{"formula": "m-zirconia", "case": "B_O center, Wyckoff position 4e, coordinated by 3 Zr and 1 O at an average distance of 2.21 Å", "xc": "DD-RSH-CAM", "distance between B and its nearest neighbor O in the +5 charge state [Å]": 1.35, "boron displacement from the lattice site in the +5 charge state [Å]": 2.53, "distance between B and its nearest neighbor O in the +3 charge state [Å]": 1.47, "boron displacement from the lattice site in the +3 charge state [Å]": 1.36, "distance between B and its nearest neighbor O in the +1 charge state [Å]": 1.50, "boron displacement from the lattice site in the +1 charge state [Å]": 1.46}
{"formula": "tetragonal hafnium oxide", "case": "B_i center", "xc": "DD-RSH-CAM", "remark": "this charge state isn't settled", "distance between B and its nearest neighbor O in the +3 charge state [Å]": 1.47, "distance between B and its nearest neighbor O in the -3 charge state [Å]": 1.44}
{"formula": "rhombohedral BaTiO3", "sg": "R3m", "case": "B on Ba's site", "xc": "r²SCAN", "distance between B and its nearest neighbor O in the +1 charge state [Å]": 1.39, "boron displacement from the lattice site in the +1 charge state [Å]": 1.70}
{"formula": "C-type dysprosium oxide", "case": "B_O center", "xc": "DD-RSH-CAM", "distance between B and its nearest neighbor O in the -1 charge state [Å]": 1.59, "boron displacement from the lattice site in the -1 charge state [Å]": 1.65, "distance between B and its nearest neighbor Dy in the -3 charge state [Å]": 2.29, "boron displacement from the lattice site in the -3 charge state [Å]": 0.46}